Simulation summary

amorphous InGaZnO4 (cooled at 3 K/ps), O atom (bonded to 2 Ga and 1 Zn; 2.84 Å from the defect) at an O vacancy holding one H (charge +1; as H on metal; the missing O was bonded to 1 In, 1 Ga and 2 Zn; nearest metals Ga at 1.9 Å, Zn at 2.1 Å, Zn at 2.5 Å, In at 2.6 Å and Ga at 3.5 Å); r²SCAN (remark: not checked against measurements; a learned potential made the glass; without the cell's charged background, about 0.2 eV higher per unit of positive charge; with the core hole its sign may differ); initial-state ΔBE(O 1s) vs. the O mean in the defect-free film 0.24 eV; O 1s binding energy shift without final-state effects, relative to the same atom in the absence of the defect 0.06 eV
a-In–Ga–Zn–O with cation ratio In:Ga:Zn = 2:1:2, O atom (bonded to 2 In and 2 Zn; 3.25 Å from the defect) at an O vacancy (charge +2; the missing O was bonded to 1 Ga and 3 Zn; nearest metals Ga at 1.8 Å, Zn at 2.0 Å, Zn at 2.2 Å, Zn at 2.7 Å and In at 3.6 Å); r²SCAN (remark: not checked against measurements; a learned potential made the glass; without the cell's charged background, about 0.2 eV higher per unit of positive charge; with the core hole its sign may differ); initial-state ΔBE(O 1s) vs. the O mean in the defect-free film 0.47 eV; O 1s binding energy shift without final-state effects, relative to the same atom in the absence of the defect -0.01 eV
a-In–Ga–Zn–O with cation ratio In:Ga:Zn = 2:2:1, O atom (bonded to 3 In and 1 Ga; 2.94 Å from the defect) at interstitial H (charge -1; as a hydroxyl; nearest metals In at 2.6 Å, In at 2.8 Å, In at 2.9 Å, Ga at 3.0 Å and In at 3.1 Å); r²SCAN (remark: not checked against measurements; a learned potential made the glass; the structure isn't a minimum in HSE06; metals trap two of the electrons, and in HSE06 such forms are almost never as stable as charge +1; includes a lasting rearrangement of the glass; without the cell's charged background, about 0.2 eV higher per unit of positive charge; with the core hole its sign may differ); initial-state ΔBE(O 1s) vs. the O mean in the defect-free film 0.53 eV; O 1s binding energy shift without final-state effects, relative to the same atom in the absence of the defect 0.25 eV
a-In–Ga–Zn–O with cation ratio In:Ga:Zn = 1:3:6, O atom (bonded to 3 Zn; to 4 Zn without the defect; 1.90 Å from the defect) at interstitial H (charge +1; as a hydroxyl; nearest metals Zn at 2.4 Å, Zn at 2.5 Å, Zn at 2.6 Å, Zn at 2.8 Å and Zn at 2.9 Å); r²SCAN (remark: not checked against measurements; a learned potential made the glass; includes a lasting rearrangement of the glass; without the cell's charged background, about 0.2 eV higher per unit of positive charge; with the core hole its sign may differ); initial-state ΔBE(O 1s) vs. the O mean in the defect-free film -0.30 eV; O 1s binding energy shift without final-state effects, relative to the same atom in the absence of the defect -0.40 eV
amorphous In-Ga-Zn oxide (In:Ga:Zn = 1:1:2), O atom (bonded to 2 In, 1 Ga and 1 Zn; 3.27 Å from the defect) at an O vacancy holding one H (charge +1; as H on metal; the missing O was bonded to 2 In and 2 Zn; nearest metals In at 1.9 Å, Zn at 2.5 Å, In at 2.6 Å, Zn at 3.0 Å and Zn at 3.4 Å); r²SCAN (remark: not checked against measurements; a learned potential made the glass; without the cell's charged background, about 0.2 eV higher per unit of positive charge; with the core hole its sign may differ); initial-state ΔBE(O 1s) vs. the O mean in the defect-free film 0.26 eV; O 1s binding energy shift without final-state effects, relative to the same atom in the absence of the defect 0.07 eV
amorphous Ga2O3 (a-Ga2O3), O atom (bonded to 3 Ga; 3.87 Å from the defect) at interstitial H (charge +1; as a hydroxyl; nearest metals Ga at 2.4 Å, Ga at 2.5 Å, Ga at 2.6 Å, Ga at 2.7 Å and Ga at 3.2 Å); r²SCAN (remark: not checked against measurements; a learned potential made the glass; without the cell's charged background, about 0.2 eV higher per unit of positive charge; with the core hole its sign may differ); initial-state ΔBE(O 1s) vs. the O mean in the defect-free film 0.11 eV; O 1s binding energy shift without final-state effects, relative to the same atom in the absence of the defect 0.09 eV
amorphous In-Ga-Zn oxide (In:Ga:Zn = 3:1:2), O atom (bonded to 1 In and 3 Zn; 3.29 Å from the defect) at interstitial H (charge -1; as H on metal; nearest metals Ga at 1.6 Å, Zn at 2.1 Å, In at 3.1 Å, Zn at 3.2 Å and In at 3.3 Å); r²SCAN (remark: not checked against measurements; a learned potential made the glass; usually not the lowest form at this charge; includes a lasting rearrangement of the glass; without the cell's charged background, about 0.2 eV higher per unit of positive charge; with the core hole its sign may differ); initial-state ΔBE(O 1s) vs. the O mean in the defect-free film -0.06 eV; O 1s binding energy shift without final-state effects, relative to the same atom in the absence of the defect -0.08 eV
amorphous In-Ga oxide (In:Ga = 1:1), O atom (bonded to 3 Ga; 2.66 Å from the defect) at an O vacancy holding one H (charge -1; as H on metal; the missing O was bonded to 2 In and 1 Ga; nearest metals In at 1.8 Å, In at 2.1 Å, Ga at 2.1 Å, In at 3.7 Å and Ga at 3.7 Å); r²SCAN (remark: not checked against measurements; a learned potential made the glass; metals trap two of the electrons, and in HSE06 such forms are almost never as stable as charge +1; without the cell's charged background, about 0.2 eV higher per unit of positive charge; with the core hole its sign may differ); initial-state ΔBE(O 1s) vs. the O mean in the defect-free film 0.09 eV; O 1s binding energy shift without final-state effects, relative to the same atom in the absence of the defect -0.06 eV
amorphous In-Ga oxide (In:Ga = 2:1), O atom (bonded to 4 In; 3.69 Å from the defect) at interstitial H (charge -1; as H on metal; nearest metals In at 1.9 Å, In at 2.0 Å, In at 2.4 Å, Ga at 2.7 Å and Ga at 3.2 Å); r²SCAN (remark: not checked against measurements; a learned potential made the glass; usually not the lowest form at this charge; without the cell's charged background, about 0.2 eV higher per unit of positive charge; with the core hole its sign may differ); initial-state ΔBE(O 1s) vs. the O mean in the defect-free film -0.24 eV; O 1s binding energy shift without final-state effects, relative to the same atom in the absence of the defect -0.02 eV
a-In–Ga–Zn–O with cation ratio In:Ga:Zn = 1:2:1, O atom (bonded to 2 Ga and 1 Zn; 3.08 Å from the defect) at an O vacancy holding one H (charge -1; as H on metal; the missing O was bonded to 3 Ga; nearest metals In at 1.6 Å, Zn at 1.7 Å, In at 2.6 Å, Ga at 2.7 Å and Zn at 3.9 Å); r²SCAN (remark: not checked against measurements; a learned potential made the glass; metals trap two of the electrons, and in HSE06 such forms are almost never as stable as charge +1; without the cell's charged background, about 0.2 eV higher per unit of positive charge; with the core hole its sign may differ); initial-state ΔBE(O 1s) vs. the O mean in the defect-free film -0.26 eV; O 1s binding energy shift without final-state effects, relative to the same atom in the absence of the defect -0.35 eV
amorphous In-Ga-Zn oxide (In:Ga:Zn = 5:1:6), O atom (bonded to 3 In and 1 Zn; 3.83 Å from the defect) at an O vacancy (charge 0; the missing O was bonded to 4 In; nearest metals In at 1.5 Å, In at 2.1 Å, In at 2.2 Å, In at 2.6 Å and Zn at 3.7 Å); r²SCAN (remark: not checked against measurements; a learned potential made the glass; with the core hole its sign may differ); initial-state ΔBE(O 1s) vs. the O mean in the defect-free film 0.56 eV; O 1s binding energy shift without final-state effects, relative to the same atom in the absence of the defect -0.05 eV
a-In–Ga–Zn–O with cation ratio In:Ga:Zn = 2:3:1, O atom (bonded to 2 In, 1 Ga and 1 Zn; 3.10 Å from the defect) at interstitial H (charge -1; as a hydroxyl; nearest metals Zn at 2.5 Å, Ga at 2.5 Å, Ga at 2.6 Å, Ga at 2.8 Å and Ga at 3.2 Å); r²SCAN (remark: not checked against measurements; a learned potential made the glass; metals trap two of the electrons, and in HSE06 such forms are almost never as stable as charge +1; without the cell's charged background, about 0.2 eV higher per unit of positive charge; with the core hole its sign may differ); initial-state ΔBE(O 1s) vs. the O mean in the defect-free film -0.38 eV; O 1s binding energy shift without final-state effects, relative to the same atom in the absence of the defect -0.16 eV
a-In–Ga–Zn–O with cation ratio In:Ga:Zn = 4:2:3, O atom (bonded to 2 In, 1 Ga and 1 Zn; 3.98 Å from the defect) at an O vacancy holding one H (charge +1; as H on metal; the missing O was bonded to 2 In and 1 Ga; nearest metals Ga at 1.6 Å, In at 2.1 Å, In at 2.9 Å, In at 3.1 Å and Ga at 3.2 Å); r²SCAN (remark: not checked against measurements; a learned potential made the glass; without the cell's charged background, about 0.2 eV higher per unit of positive charge; with the core hole its sign may differ); initial-state ΔBE(O 1s) vs. the O mean in the defect-free film -0.15 eV; O 1s binding energy shift without final-state effects, relative to the same atom in the absence of the defect -0.08 eV
a-In–Ga–Zn–O with cation ratio In:Ga:Zn = 2:1:1, O atom (bonded to 2 In, 1 Ga and 1 Zn; 3.89 Å from the defect) at interstitial H (charge +1; as a hydroxyl; nearest metals Ga at 2.4 Å, In at 2.5 Å, Zn at 2.6 Å, In at 2.6 Å and Zn at 3.0 Å); r²SCAN (remark: not checked against measurements; a learned potential made the glass; without the cell's charged background, about 0.2 eV higher per unit of positive charge; with the core hole its sign may differ); initial-state ΔBE(O 1s) vs. the O mean in the defect-free film -0.11 eV; O 1s binding energy shift without final-state effects, relative to the same atom in the absence of the defect 0.06 eV
a-In-Zn-O (cation ratio In:Zn = 1:2), O atom (bonded to 1 In and 3 Zn; 3.73 Å from the defect) at interstitial H (charge -1; as H on metal; nearest metals Zn at 1.5 Å, In at 2.2 Å, Zn at 2.5 Å, In at 2.6 Å and Zn at 2.8 Å); r²SCAN (remark: not checked against measurements; a learned potential made the glass; usually not the lowest form at this charge; includes a lasting rearrangement of the glass; without the cell's charged background, about 0.2 eV higher per unit of positive charge; with the core hole its sign may differ); initial-state ΔBE(O 1s) vs. the O mean in the defect-free film 0.27 eV; O 1s binding energy shift without final-state effects, relative to the same atom in the absence of the defect 0.07 eV
a-In–Ga–Zn–O with cation ratio In:Ga:Zn = 1:3:2, O atom (bonded to 2 Ga and 1 Zn; 3.54 Å from the defect) at an O vacancy (charge 0; the missing O was bonded to 2 Ga and 1 Zn; nearest metals Ga at 1.5 Å, Ga at 1.8 Å, Zn at 2.7 Å, Ga at 3.4 Å and Zn at 3.5 Å); r²SCAN (remark: not checked against measurements; a learned potential made the glass; with the core hole its sign may differ); initial-state ΔBE(O 1s) vs. the O mean in the defect-free film -0.15 eV; O 1s binding energy shift without final-state effects, relative to the same atom in the absence of the defect 0.21 eV